DFT results

YFe2O4 [P-1] was studied in r2SCAN+U, where its average atomic basin volume of yttrium from Bader analysis equals 12.3 Å^3, its average atomic basin volume of iron from Bader analysis equals 9.9 Å^3 and its average atomic basin volume of oxygen from Bader analysis equals 14.1 Å^3.
Within r2SCAN, Ti4Co8Ga3Ge [R-3m] is found to have an average atomic basin volume of titanium from Bader analysis of 9.2 Å^3, an average atomic basin volume of cobalt from Bader analysis of 13.2 Å^3, an average atomic basin volume of gallium from Bader analysis of 13.0 Å^3 and an average atomic basin volume of germanium from Bader analysis of 14.7 Å^3.
Within r2SCAN, Mn4Cu2Ga2N [P4/mmm] is found to have an average atomic basin volume of manganese from Bader analysis of 11.6 Å^3, an average atomic basin volume of copper from Bader analysis of 13.3 Å^3, an average atomic basin volume of gallium from Bader analysis of 16.2 Å^3 and an average atomic basin volume of nitrogen from Bader analysis of 9.7 Å^3.
Within r2SCAN, Sr3Cu3Zn2 [Cmcm] is found to have an average atomic basin volume of strontium from Bader analysis of 21.5 Å^3, an average atomic basin volume of copper from Bader analysis of 27.7 Å^3 and an average atomic basin volume of zinc from Bader analysis of 25.5 Å^3.
Within r2SCAN, ZrRhIrIn [I-4m2] is found to have an average atomic basin volume of zirconium from Bader analysis of 12.4 Å^3, an average atomic basin volume of rhodium from Bader analysis of 18.5 Å^3, an average atomic basin volume of iridium from Bader analysis of 21.8 Å^3 and an average atomic basin volume of indium from Bader analysis of 15.2 Å^3.
SrY3Ru [Pmma] was studied in r2SCAN, where its average atomic basin volume of strontium from Bader analysis equals 27.3 Å^3, its average atomic basin volume of yttrium from Bader analysis equals 32.4 Å^3 and its average atomic basin volume of ruthenium from Bader analysis equals 39.2 Å^3.
Ba5AgZn2 [I4/mcm] was studied in r2SCAN, where its average atomic basin volume of barium from Bader analysis equals 38.6 Å^3, its average atomic basin volume of silver from Bader analysis equals 53.1 Å^3 and its average atomic basin volume of zinc from Bader analysis equals 39.0 Å^3.
Sr2CaS3 [Immm] was studied in r2SCAN+rVV10, where its average atomic basin volume of strontium from Bader analysis equals 18.4 Å^3, its average atomic basin volume of calcium from Bader analysis equals 13.9 Å^3 and its average atomic basin volume of sulfur from Bader analysis equals 34.6 Å^3.
Within r2SCAN, Sc8CAs3Te4 [R-3m] is found to have an average atomic basin volume of scandium from Bader analysis of 11.5 Å^3, an average atomic basin volume of carbon from Bader analysis of 21.9 Å^3, an average atomic basin volume of arsenic from Bader analysis of 30.4 Å^3 and an average atomic basin volume of tellurium from Bader analysis of 36.1 Å^3.
Within r2SCAN, V3Zn3Al [P63/m] is found to have an average atomic basin volume of vanadium from Bader analysis of 13.2 Å^3, an average atomic basin volume of zinc from Bader analysis of 15.0 Å^3 and an average atomic basin volume of aluminum from Bader analysis of 13.7 Å^3.
Within r2SCAN+U, CaLaMo2O8 [I-4] is found to have an average atomic basin volume of calcium from Bader analysis of 11.9 Å^3, an average atomic basin volume of lanthanum from Bader analysis of 17.4 Å^3, an average atomic basin volume of molybdenum from Bader analysis of 10.4 Å^3 and an average atomic basin volume of oxygen from Bader analysis of 14.2 Å^3.
Within r2SCAN, Sc6AsO12 [R-3] is found to have an average atomic basin volume of scandium from Bader analysis of 8.3 Å^3, an average atomic basin volume of arsenic from Bader analysis of 6.0 Å^3 and an average atomic basin volume of oxygen from Bader analysis of 12.6 Å^3.
Within r2SCAN, Y5Al3C4 [P4/mbm] is found to have an average atomic basin volume of yttrium from Bader analysis of 15.2 Å^3, an average atomic basin volume of aluminum from Bader analysis of 16.8 Å^3 and an average atomic basin volume of carbon from Bader analysis of 20.7 Å^3.
Within r2SCAN, HfFe4P12 [Im-3] is found to have an average atomic basin volume of hafnium from Bader analysis of 13.3 Å^3, an average atomic basin volume of iron from Bader analysis of 9.8 Å^3 and an average atomic basin volume of phosphorus from Bader analysis of 14.7 Å^3.
La4CoC [P2/m] was studied in r2SCAN+rVV10, where its average atomic basin volume of lanthanum from Bader analysis equals 33.1 Å^3, its average atomic basin volume of cobalt from Bader analysis equals 23.7 Å^3 and its average atomic basin volume of carbon from Bader analysis equals 17.8 Å^3.
MgNiSnO(PO4)2 [Pnma] was studied in r2SCAN+U, where its average atomic basin volume of magnesium from Bader analysis equals 6.0 Å^3, its average atomic basin volume of nickel from Bader analysis equals 9.2 Å^3, its average atomic basin volume of tin from Bader analysis equals 10.0 Å^3, its average atomic basin volume of phosphorus from Bader analysis equals 2.8 Å^3 and its average atomic basin volume of oxygen from Bader analysis equals 15.6 Å^3.
ordered Hf0.5Ti0.5Zn [Fm-3m] was studied in r2SCAN, where its average atomic basin volume of hafnium from Bader analysis equals 16.2 Å^3, its average atomic basin volume of titanium from Bader analysis equals 12.4 Å^3 and its average atomic basin volume of zinc from Bader analysis equals 18.6 Å^3.
Hf2TiAlN [P4/mmm] was studied in r2SCAN, where its average atomic basin volume of hafnium from Bader analysis equals 16.4 Å^3, its average atomic basin volume of titanium from Bader analysis equals 12.3 Å^3, its average atomic basin volume of aluminum from Bader analysis equals 22.8 Å^3 and its average atomic basin volume of nitrogen from Bader analysis equals 11.5 Å^3.
Within r2SCAN+rVV10, Ba6SbSe4 [Cmcm] is found to have an average atomic basin volume of barium from Bader analysis of 31.4 Å^3, an average atomic basin volume of antimony from Bader analysis of 62.3 Å^3 and an average atomic basin volume of selenium from Bader analysis of 43.4 Å^3.
RbAgB2Br8 [R-3] was studied in r2SCAN+rVV10, where its average atomic basin volume of rubidium from Bader analysis equals 27.9 Å^3, its average atomic basin volume of silver from Bader analysis equals 20.5 Å^3, its average atomic basin volume of boron from Bader analysis equals 4.5 Å^3 and its average atomic basin volume of bromine from Bader analysis equals 33.5 Å^3.
Ni3GeSe2S2 [C2] was studied in r2SCAN, where its average atomic basin volume of nickel from Bader analysis equals 13.4 Å^3, its average atomic basin volume of germanium from Bader analysis equals 15.2 Å^3, its average atomic basin volume of selenium from Bader analysis equals 25.0 Å^3 and its average atomic basin volume of sulfur from Bader analysis equals 21.8 Å^3.
La2Cu4ZnAl3 [P-4m2] was studied in r2SCAN, where its average atomic basin volume of lanthanum from Bader analysis equals 22.3 Å^3, its average atomic basin volume of copper from Bader analysis equals 21.6 Å^3, its average atomic basin volume of zinc from Bader analysis equals 16.7 Å^3 and its average atomic basin volume of aluminum from Bader analysis equals 12.7 Å^3.
YAgZn11 [C2/m] was studied in r2SCAN, where its average atomic basin volume of yttrium from Bader analysis equals 16.3 Å^3, its average atomic basin volume of silver from Bader analysis equals 18.3 Å^3 and its average atomic basin volume of zinc from Bader analysis equals 15.2 Å^3.
Within r2SCAN, KNF6 [R-3m] is found to have an average atomic basin volume of potassium from Bader analysis of 19.6 Å^3, an average atomic basin volume of nitrogen from Bader analysis of 3.7 Å^3 and an average atomic basin volume of fluorine from Bader analysis of 13.1 Å^3.
Within r2SCAN+rVV10, RbSrInTe3 [Cmcm] is found to have an average atomic basin volume of rubidium from Bader analysis of 30.4 Å^3, an average atomic basin volume of strontium from Bader analysis of 20.3 Å^3, an average atomic basin volume of indium from Bader analysis of 23.9 Å^3 and an average atomic basin volume of tellurium from Bader analysis of 53.2 Å^3.
NbPd6Al [P4/mmm] was studied in r2SCAN, where its average atomic basin volume of niobium from Bader analysis equals 12.5 Å^3, its average atomic basin volume of palladium from Bader analysis equals 16.4 Å^3 and its average atomic basin volume of aluminum from Bader analysis equals 8.1 Å^3.
Nb3AuC [Cmcm] was studied in r2SCAN, where its average atomic basin volume of niobium from Bader analysis equals 14.4 Å^3, its average atomic basin volume of gold from Bader analysis equals 23.4 Å^3 and its average atomic basin volume of carbon from Bader analysis equals 11.4 Å^3.
orthorhombic Tb2TiO5 was studied in r2SCAN, where its average atomic basin volume of terbium from Bader analysis equals 13.8 Å^3, its average atomic basin volume of titanium from Bader analysis equals 7.6 Å^3 and its average atomic basin volume of oxygen from Bader analysis equals 14.6 Å^3.
CsRbGeOS2 [C2/m] was studied in r2SCAN+rVV10, where its average atomic basin volume of cesium from Bader analysis equals 38.2 Å^3, its average atomic basin volume of rubidium from Bader analysis equals 30.4 Å^3, its average atomic basin volume of germanium from Bader analysis equals 11.4 Å^3, its average atomic basin volume of oxygen from Bader analysis equals 19.1 Å^3 and its average atomic basin volume of sulfur from Bader analysis equals 37.8 Å^3.
Within r2SCAN+rVV10, Fr2RbEuCl6 [R-3m] is found to have an average atomic basin volume of francium from Bader analysis of 46.9 Å^3, an average atomic basin volume of rubidium from Bader analysis of 26.6 Å^3, an average atomic basin volume of europium from Bader analysis of 16.6 Å^3 and an average atomic basin volume of chlorine from Bader analysis of 36.8 Å^3.
Within r2SCAN+rVV10, LaAgSe2 [R-3m] is found to have an average atomic basin volume of silver from Bader analysis of 20.5 Å^3, an average atomic basin volume of lanthanum from Bader analysis of 21.6 Å^3 and an average atomic basin volume of selenium from Bader analysis of 30.1 Å^3.
Within r2SCAN, Ag3HfF9 [Cc] is found to have an average atomic basin volume of silver from Bader analysis of 16.9 Å^3, an average atomic basin volume of hafnium from Bader analysis of 9.8 Å^3 and an average atomic basin volume of fluorine from Bader analysis of 13.1 Å^3.